{"compound": "Ti on the Al sublattice at the Σ5 (310)[001] symmetric tilt GB of Cu3Au-type Al3Sc", "system": "Al-site substitution, d = 0.9 Å from the GB plane, GB area per solute 1.06 nm²", "method": "DFT (r2SCAN)", "remark": "not checked against measurements", "segregation energy from a substitutional site in bulk Al3Sc (negative if bound) [eV]": -1.29}
{"compound": "Al substituting for Sc at the coincidence interface of Al3Sc(111) with Ta-terminated WC-type TaN(0001)", "system": "one antisite atom per 0.87 nm², matched at 1:4 surface cells, rotated by 0°, TaN strained by -1.6% and -1.6%", "method": "DFT (PBEsol)", "remark": "not checked against measurements; an idealized interface, with no sites tried inside the TaN", "segregation energy from a substitutional site in bulk Al3Sc (negative if bound) (most stable site) [eV]": -0.82}